VRu2Ir in P1 by DFT (r2SCAN) => mean Bader basin volume (V) 9.0 Å³, mean Bader basin volume (Ru) 14.5 Å³, mean Bader basin volume (Ir) 16.3 Å³
Ti5Ru6Al in Immm, No. 71 by DFT (r2SCAN) => mean Bader basin volume (Ti) 9.0 Å³, mean Bader basin volume (Ru) 19.9 Å³, mean Bader basin volume (Al) 6.1 Å³
V(NH3)3F3 in P21/c, No. 14 by r²SCAN+U+rVV10 => mean Bader basin volume (V) 8.2 Å³, mean Bader basin volume (N) 16.2 Å³, mean Bader basin volume (H) 3.1 Å³, mean Bader basin volume (F) 15.5 Å³
NbNi3Ga2 in P4/mmm, No. 123 by DFT (r2SCAN) => mean Bader basin volume (Nb) 14.4 Å³, mean Bader basin volume (Ni) 12.6 Å³, mean Bader basin volume (Ga) 11.7 Å³
Sc2OSe2 in Ibam by DFT (r2SCAN) => mean Bader basin volume (Sc) 10.2 Å³, mean Bader basin volume (O) 13.2 Å³, mean Bader basin volume (Se) 28.7 Å³
Hg(AsF6)F in P21/c, No. 14 by r²SCAN+rVV10 => mean Bader basin volume (Hg) 18.0 Å³, mean Bader basin volume (As) 5.0 Å³, mean Bader basin volume (F) 13.9 Å³
CrSnO(BO3) in Pnma by r²SCAN+U => mean Bader basin volume (Cr) 7.7 Å³, mean Bader basin volume (Sn) 22.6 Å³, mean Bader basin volume (B) 1.6 Å³, mean Bader basin volume (O) 13.0 Å³
Pt3Au in Pm-3m by DFT (r2SCAN) => mean Bader basin volume (Pt) 15.9 Å³, mean Bader basin volume (Au) 15.4 Å³
Pd3Pt2Ag in P4/mmm, No. 123 by DFT (r2SCAN) => mean Bader basin volume (Pd) 14.7 Å³, mean Bader basin volume (Pt) 16.3 Å³, mean Bader basin volume (Ag) 15.5 Å³
Y2Ni3IrGa4 in P-4m2, No. 115 by DFT (r2SCAN) => mean Bader basin volume (Y) 15.2 Å³, mean Bader basin volume (Ni) 16.0 Å³, mean Bader basin volume (Ir) 22.8 Å³, mean Bader basin volume (Ga) 15.6 Å³
K2CdZnF6 in Fm-3m, No. 225 by DFT (r2SCAN) => mean Bader basin volume (K) 19.4 Å³, mean Bader basin volume (Cd) 13.5 Å³, mean Bader basin volume (Zn) 8.2 Å³, mean Bader basin volume (F) 14.8 Å³
Pr2Zn6Ge3 in P-62m, No. 189 by DFT (r2SCAN) => mean Bader basin volume (Pr) 21.3 Å³, mean Bader basin volume (Zn) 16.0 Å³, mean Bader basin volume (Ge) 22.6 Å³
Hg in R-3m, No. 166 by DFT (r2SCAN) => mean Bader basin volume (Hg) 27.0 Å³
Sc4GeTeSe2 in P2/m, No. 10 by DFT (r2SCAN) => mean Bader basin volume (Sc) 11.8 Å³, mean Bader basin volume (Ge) 31.4 Å³, mean Bader basin volume (Te) 35.4 Å³, mean Bader basin volume (Se) 30.6 Å³
La4Mg3Co2 in P2/m by DFT (r2SCAN) => mean Bader basin volume (La) 28.7 Å³, mean Bader basin volume (Mg) 27.0 Å³, mean Bader basin volume (Co) 25.4 Å³
PaHTeSe in R3m by r²SCAN+rVV10 => mean Bader basin volume (Pa) 19.2 Å³, mean Bader basin volume (H) 6.2 Å³, mean Bader basin volume (Te) 37.0 Å³, mean Bader basin volume (Se) 31.6 Å³
Ca3RhIn3Ge2 in P-62m, No. 189 by DFT (r2SCAN) => mean Bader basin volume (Ca) 14.2 Å³, mean Bader basin volume (Rh) 25.8 Å³, mean Bader basin volume (In) 24.5 Å³, mean Bader basin volume (Ge) 31.5 Å³
Sc3Mg4Au4 in Immm, No. 71 by DFT (r2SCAN) => mean Bader basin volume (Sc) 12.4 Å³, mean Bader basin volume (Mg) 7.5 Å³, mean Bader basin volume (Au) 38.9 Å³
Mg2TiTa2N6 in C2/m by DFT (r2SCAN) => mean Bader basin volume (Mg) 4.9 Å³, mean Bader basin volume (Ti) 7.3 Å³, mean Bader basin volume (Ta) 9.5 Å³, mean Bader basin volume (N) 14.5 Å³
Ru4Al13 in C2/m, No. 12 by DFT (r2SCAN) => mean Bader basin volume (Ru) 36.1 Å³, mean Bader basin volume (Al) 8.7 Å³
NaLa2CoO6 in P21/c, No. 14 by r²SCAN+U => mean Bader basin volume (Na) 6.6 Å³, mean Bader basin volume (La) 17.9 Å³, mean Bader basin volume (Co) 6.3 Å³, mean Bader basin volume (O) 12.6 Å³
MgTa4Rh5 in P4/mmm by DFT (r2SCAN) => mean Bader basin volume (Mg) 5.2 Å³, mean Bader basin volume (Ta) 13.7 Å³, mean Bader basin volume (Rh) 19.0 Å³
C14H18MgO in C2/c, No. 15 by r²SCAN+rVV10 => mean Bader basin volume (Mg) 5.7 Å³, mean Bader basin volume (H) 6.5 Å³, mean Bader basin volume (C) 10.6 Å³, mean Bader basin volume (O) 12.7 Å³
Ag3Fe(AsO4)2 in C2/m by r²SCAN+U => mean Bader basin volume (Ag) 18.4 Å³, mean Bader basin volume (Fe) 7.6 Å³, mean Bader basin volume (As) 7.4 Å³, mean Bader basin volume (O) 12.7 Å³